formula; case; method; transition-state interatomic distance of the H–In bond made in the reaction [Å]; transition-state interatomic distance of the Si–As bond made in the reaction [Å]; TS bond length of the Si–H bond that is cleaved [Å]; lower-bound estimate of the transition structure's imaginary frequency [cm⁻¹]
otherwise clean InAs(110); "reaction SiH3* → SiH2* + H* (decomposition of an adsorbed fragment; the group's H moves to a surface In atom that is two bonds from its site, and its Si atom bonds to a surface As atom that is bonded to its site) at two bonded surface atoms (In-SiH3 and As-H), 1.57 nm² cell"; r2SCAN+rVV10; 1.89; 2.50; 1.80; 86